First-principles data

Crystal & Space group & Functional & Calculated smallest direct gap [eV] \\
\hline
cubic Rb2LiScCl6 & No. 225 & HSE06 hybrid DFT & 5.35 \\